* Fe3Li2NaO6 (space group C2/m): PBEsol (remark: doubtful: the cell and its end members may not have kept one structure) energy of mixing from NaFeO2 and LiFeO2 in the R-3m structure 24.03 meV/atom